Simulation summary

compound; space group; system; method; remark; surface energy [J/m²]
InPbTe2; P4/mmm; (110) surface, 12.6 Å film; DFT (LDA); doubtful: it includes the strain energy of another functional's geometry; 0.31